{"formula": "Mo2SeSTe2", "case": "sheet", "xc": "DFT-LDA", "remark": "doubtful: it includes the strain energy of another functional's geometry", "mixing energy relative to isostructural MoSTe and MoSeTe sheets [meV atom⁻¹]": -2.961}